r2SCAN on HSE06 geometries gives a bromine substitutional on oxygen in monoclinic HfO2 (charge 0, spin 1/2, on the O site with 3 Hf at a mean 2.08 Å, about C1 symmetry, nucleus: O with 4 Hf at 2.08 to 2.29 Å, 2.08 Å from the atom with the most spin) (remark: in a test radical the isotropic part was over 25% off the all-electron value) a ¹⁷O isotropic hyperfine coupling constant of -4.48 MHz and an anisotropic ¹⁷O hyperfine coupling constant b (A∥ = a + 2b) of -6.74 MHz. r²SCAN predicts that a chlorine substitutional on carbon next to a magnesium substitutional on silicon in 4H-SiC (in its lowest form at each charge) (remark: not checked against measurements) has a lowest principal elastic dipole moment at charge 0 (positive sign: defect expands the lattice) of 19.0 eV, a P2 (q = 0), elastic dipole tensor eigenvalue with P1 ≤ P2 ≤ P3 (positive for expansion) of 24.8 eV and a highest principal component of the elastic dipole tensor, P_max (charge state 0, positive for expansion of the host) of 28.0 eV. HSE predicts that a tungsten substitutional on gallium in monoclinic Ga2O3 (charge 0, spin 3/2, on the Ga site with 6 O at a mean 2.00 Å, about Cs symmetry, nucleus: Ga with 6 O at 1.93 to 2.09 Å, 3.13 Å from the atom with the most spin, mean of 2 alike) (remark: the isotropic part lacks core polarization) has an A_iso(⁶⁹Ga) of 53.5 MHz and a Ga-69 dipolar hyperfine constant A_dip (A∥ = A_iso + 2A_dip) of 0.79 MHz. GGA-PBEsol gives Hf0.5Zr0.5O2 in the antipolar Pbca structure, dual-substituted on the cation sublattice with 3.12% Mg and 6.25% Ta (stress-free, one quasi-random Zr15Hf14Ta2MgO64 cell) (remark: not checked against measurements) a smallest pseudocubic lattice constant of 4.994 angstrom, an intermediate pseudocubic lattice constant of 5.050 angstrom and a longest edge of the pseudocubic cell of 5.222 angstrom. PBE0-D3(BJ)//ωB97X-D3(BJ) gives the gas-phase reaction Ti(N(CH3)2)4 + Si(NH2)4 → Ti(N(CH3)2)3(NH2) + Si(NH2)3(N(CH3)2) (second reactant: a molecular model of an amino group; surface modeled: silicon nitride) (remark: not checked against measurements) an enthalpy change of the reaction at 298 K of 15.1 kJ mol⁻¹. LAK on r2SCAN geometries predicts that a Ga atom (bonded to 4 O; 2.09 Å from the defect) at an O vacancy with one H 2.8 Å away (charge -1; as H on metal; the missing O was bonded to 2 Ga and 1 Zn; the metals nearest to the vacant site are Ga at 1.5 Å, Zn at 1.9 Å, Ga at 2.1 Å, Zn at 3.3 Å and Ga at 3.4 Å) in amorphous Ga-Zn-O with Ga:Zn = 1:1 (remark: such values missed their lab check; a learned potential made the glass; metals trap two of the electrons) has a ⁷¹Ga C_Q of 18.7 MHz. RPBE at r2SCAN's lattice predicts that Si on B's site next to interstitial H in BN [F-43m] (charge 0, C3v symmetry, local vibrational mode: the 2nd highest of 2, 2-fold degenerate) has a wave number within the harmonic approximation of 1812 1/cm. TASK gives an O vacancy with added NH near the interface of amorphous SiO2 on amorphous InGaZnO4 (6.4 Å into the amorphous InGaZnO4 from interface 1) (remark: one site in one model; a metastable level in HSE06; the glass itself may hold the carrier; the passivant doesn't stay bonded at the defect; a nearby site is lower; a lower state of another sort isn't counted; includes a wider rearrangement of the stack; an unsure charge correction; the same calculation in HSE06 missed its lab check) a defect level (+6/+5) above EV of a-InGaZnO4 of 0.93 eV.